DFT results

formula & symmetry & theory & remark & formation energy [eV/atom] \\
\hline
TaMo$_2$W$_3$Al$_2$ & #5 & revTPSS & doubtful: it includes the strain energy of another functional's geometry & -0.2 \\
ordered Ge$_{0.25}$Sn$_{0.75}$Te$_{0.25}$Se$_{0.75}$ & #38 & r2SCAN meta-GGA & - & -0.3 \\
TiZr3SiGe & P-6m2 & MACE-MPA-0 (machine-learned potential) & - & -0.5 \\
Ba2Mg4NiPt & Pm & HSE06 hybrid DFT & doubtful: it includes the strain energy of another functional's geometry & -0.4 \\
Ni$_4$Cd$_3$Al & #139 & DFT-LDA & - & -0.1 \\
Sr$_3$Ga$_3$Si$_2$SbO$_{14}$ & #150 & r2SCAN meta-GGA & - & -2.7 \\
ZrSnSe$_2$Te$_2$ & #164 & HSE06 hybrid DFT & doubtful: it includes the strain energy of another functional's geometry & -0.8 \\
ordered InSn$_{0.5}$Ge$_{0.5}$Te$_2$ & #1 & DFT (PBEsol) & - & -0.2 \\
ordered WSe$_{1.5}$Te$_{0.25}$S$_{0.25}$ & #1 & r2SCAN+D3(BJ) & - & -0.5 \\
Co$_2$N & #60 & MACE-MPA-0 (machine-learned potential) & - & 0.1 \\
C$_{16}$H$_4$I$_4$N$_4$ & #2 & r2SCAN+D3(BJ) & - & 0.2 \\
FePt$_2$ & #141 & DFT (PBEsol) & not the ground state & -0.2 \\
In3Ga2As5 & C2 & PET-OMat-S (machine-learned potential) & - & -0.3 \\
C$_6$H$_{10}$Cl$_4$N$_4$Pt & #2 & MACE-MPA-0 (machine-learned potential) & doubtful: it includes the strain energy of another functional's geometry & -0.2 \\
ordered Ba$_{0.5}$Sr$_{0.5}$O & #123 & MACE-MPA-0 (machine-learned potential) & - & -2.7 \\
GaAlNBi & #156 & HSE06 hybrid DFT & doubtful: it includes the strain energy of another functional's geometry & -0.1 \\